Computed values

| Crystal | Case | Theory | Remark | Elastic stiffness constant C44 [GPa] | Elastic stiffness constant C55 [GPa] | Elastic stiffness constant C66 [GPa] |
|---|---|---|---|---|---|---|
| polar orthorhombic (Pca21) HfO2 | (111) film at -1% biaxial strain, single domain, axis 1 the long one and 3 along the polarization as counted from fluorite | PBEsol | not checked against measurements | 94 | 99 | 140 |
| polar orthorhombic (Pca21) Hf0.5Zr0.5O2 | (101) film at -1% biaxial strain, one quasi-random Hf16Zr16O64 cell, single domain, axis 1 the long one and 3 along the polarization as counted from fluorite | LDA | not checked against measurements | 95 | 103 | 145 |
| yttrium-doped HfO2 in the polar Pca2_1 phase, Y on 12.5% of cation sites with compensating V_O on 3.12% of O sites | single-domain (111) epitaxial film at 0% in-plane biaxial strain, single Hf28Y4O62 SQS, 1 ∥ long axis, 3 ∥ polarization defined relative to the fluorite phase | LDA | not checked against measurements | 75 | 66 | 104 |
| polar orthorhombic (Pca21) HfO2 with Zr on 50% of the cation sites, with the dopants filling adjacent cation planes in turn, normal to the polar phase's a axis | stress-free, Hf16Zr16O64 cell, single domain, axis 1 the long one and 3 along the polarization as counted from fluorite | r²SCAN | not checked against measurements | 92 | 89 | 130 |
| gallium-doped Hf0.5Zr0.5O2 in the polar Pca2_1 phase, Ga on 6.25% of cation sites with compensating V_O on 1.56% of O sites | single-domain (111) epitaxial film at 0% in-plane biaxial strain, single Hf15Zr15Ga2O63 SQS, 1 ∥ long axis, 3 ∥ polarization defined relative to the fluorite phase | LDA | not checked against measurements | 73 | 72 | 111 |
| barium-doped ZrO2 in the polar Pca2_1 phase, Ba on 6.25% of cation sites with compensating V_O on 3.12% of O sites | single-domain (001) epitaxial film at +2% in-plane biaxial strain, single Zr30Ba2O62 SQS, 1 ∥ long axis, 3 ∥ polarization defined relative to the fluorite phase | LDA | not checked against measurements | 77 | 65 | 82 |
| polar orthorhombic (Pca21) HfO2 with Gd on 6.25% of the cation sites, Ce on 3.12% of the cation sites and compensating vacancies on 1.56% of the O sites | stress-free, one quasi-random Hf29Gd2CeO63 cell, single domain, axis 1 the long one and 3 along the polarization as counted from fluorite | PBEsol | not checked against measurements | 82 | 78 | 112 |
| nickel-doped HfO2 in the polar Pca2_1 phase, Ni on 9.38% of cation sites with compensating V_O on 4.69% of O sites | fully relaxed (zero stress), one Hf29Ni3O61 SQS realization, single ferroelectric domain, Voigt axes 1 ∥ long lattice vector and 3 ∥ P counted from fluorite | r2SCAN+rVV10 | not checked against measurements | 71 | 74 | 98 |